Task: estimate the r2SCAN meta-GGA result for tetragonal Cu1 Ir1 Ti2 (P4/mmm, #123).
Answer: formation energy -0.6 eV per atom

Task: estimate the r2SCAN+rVV10 result for Cs2LaLuS4 (P-3m1).
Answer: mean Bader basin volume (Cs) 35.7 Å³, mean Bader basin volume (La) 20.8 Å³, mean Bader basin volume (Lu) 14.7 Å³ and mean Bader basin volume (S) 32.7 Å³

Q: What does r2SCAN meta-GGA give for rhombohedral Al1 C1 Hf2 (R-3m, #166)?
A: The interband ε2 (3 eV) is 15 and the interband ε2 (5 eV) is 6.4.

Task: estimate the HSE06 hybrid DFT result for trigonal Cr1 H6 K2 Li1 (P-3m1, #164).
Answer: calculated least direct gap 4.76 eV

Task: estimate the r2SCAN meta-GGA result for tetragonal Au2 Ba3 In1 (P4/mmm, #123) (remark: metallic, and in good metals electrons carry most of the heat).
Answer: bulk over shear modulus 2.11, longitudinal sound speed 2.61 km/s, transverse sound speed 1.41 km/s, mean sound speed 1.57 km/s, Debye temperature 145 K and minimum lattice thermal conductivity 0.29 W/(m K)

Q: What does r2SCAN meta-GGA give for orthorhombic Ge7 Mn2 Y3 (Cmmm, #65)?
A: The largest spin moment within a sphere is 2.51 μB.

Task: estimate the r2SCAN+rVV10 result for tetragonal Pb1 Si1 Te4 Tl2 (I-42m, #121).
Answer: volume 33 Å³ per atom

Q: What does r2SCAN meta-GGA give for PtAgAu2 (Cmmm)?
A: The field gradient Vzz (Ag) is -3.56 ×10²¹ V/m² and the field gradient's asymmetry (Ag) is 0.86.

Q: What does r2SCAN+rVV10 give for triclinic C26H32N4NiO4P2S4 (P-1, #2)?
A: The magnetisation is 0.031 T.

Task: estimate the r2SCAN meta-GGA result for CeIr2P2 (P4/nmm).
Answer: volume 17 Å³ per atom

Q: What does r2SCAN+U give for trigonal Cr1 La1 O6 Se1 (P-31c, #163)?
A: The hole mass (in the ab plane) is 10 m_e and the hole mass (along c) is 43 m_e.

Q: What does r2SCAN meta-GGA give for Sr2Rh3PtAs4 (P-4m2)?
A: The interband ε2 (0.5 eV) is 56, the interband ε2 (0.75 eV) is 38, the interband ε2 (1 eV) is 26, the interband ε2 (1.25 eV) is 26, the interband ε2 (1.5 eV) is 18 and the interband ε2 (2 eV) is 9.2.

Task: estimate the r2SCAN meta-GGA result for rhombohedral Ga1 In3 Rh3 (R-3m, #166).
Answer: formation energy -0.5 eV per atom

Task: estimate the r2SCAN+rVV10 shifted to the HSE06 gap result for trigonal AgC2N3 (silver dicyanamide) (P3_121, #152).
Answer: refractive index at 589 nm (across c) 1.79 and refractive index at 589 nm (along c) 2.51

Q: What does r2SCAN+U give for Cs4Fe2O5 (C2/c)?
A: The formation energy is -1.7 eV per atom.

Q: What does r2SCAN meta-GGA give for tetragonal Ba1 In2 Mg2 (P4/mmm, #123)?
A: The mean Bader basin volume (Ba) is 30.7 Å³, the mean Bader basin volume (Mg) is 12.3 Å³ and the mean Bader basin volume (In) is 48.0 Å³.